bare GaN(10-10), surface Ga atom (bonded to 3 N, and to O of the adsorbate; 0.1 Å below the adsorbate-free surface's top heavy atom) beside reacted MoO2Cl2 (split into ClMoO2 (on Ga and N) and Cl (on Ga)), coverage 1.01 per nm² by r2SCAN+rVV10 (remark: other products may be lower) => distance from Ga to its nearest bonded N neighbour 1.83 Å, length of the longest gallium–nitrogen bond 1.95 Å, Ga–O(ads) bond length 1.95 Å